DFT results

rev-vdW-DF2 gives H2 adsorbed on Si-terminated tetragonal WSi2(112) precovered with 14.5 Si per nm² (1.24 nm² cell) (remark: the surface itself rearranges; the layer rearranges into a lower form than its reference; an adsorbed state may be short-lived; the search may have missed a lower arrangement of the layer) a H-H bond length within the adsorbate of 0.75 Å.